Simulation summary

SCAN+rVV10 predicts that trigonal In2B2NSb3 (P3m1, #156) has a mean atomic volume of 21.4 Å³/atom.
GW (G₀W₀@HSE06) predicts that Cu2CdIn2Se3S2 (Cm) has a computed Eg^dir of 0.773 eV.
rVV10 predicts that orthorhombic InGaS3 (Cmc21, #36) has a lowest optical-branch frequency at the BZ center (negative for an imaginary mode) of 39.53 1/cm.
GGA-PBEsol predicts that MgBe3Se3Te (Pmm2) has a mean atomic volume of 20.3 Å³/atom.
DSH gives tetragonal lead titanium oxide a computed Eg^dir of 4.301 eV.
SCAN gives rhombohedral Ti2CS (R3m, #160) a Fermi-surface average of vF of 3.272 10⁵ m/s.
rVV10 predicts that monoclinic BiSbAlS4Cl (Cm, #8) (keeping the BiSbAlS4Br lattice) (remark: without LO-TO splitting) has a top zone-centre optical mode of 327 1/cm.
optB88-vdW predicts that B4NPAs2 (Pm) has a computed energy gap of 0.31 eV.
HSE06 predicts that orthorhombic Cu2TiTe3 (Imm2, #44) (remark: doubtful) has a conduction-band effective mass of 0.63 m_e.
vdW-DF2 predicts that RhSi2 (Fm-3m) has a mean atomic volume of 16.6 Å³/atom.
r²SCAN predicts that alpha-cristobalite SiO2 (P41212) (+2% biaxial strain in the (100) plane) has a strain-induced change in total energy of 0.669 meV per atom and an avg. in-plane stress (+ = tension) of 0.784 GPa.
r²SCAN gives HfIr2Cu (I4/mmm) an E_form of -0.54 eV atom⁻¹.